Simulation summary

rev-vdW-DF2 run on atomic carbon occupying a subsurface interstice of silicon/titanium-terminated TiSi(210), axes b < c < a, 1.0 C atoms/nm², most stable site up to 2.15 Å deep (remark: a host atom moved far off its site) finished: height of C relative to the top atomic plane of the clean surface = -1.36 Å, nearest-neighbor C–Si distance = 1.94 Å, nearest-neighbor C–Ti distance = 2.13 Å, C Bader charge = -2.04 e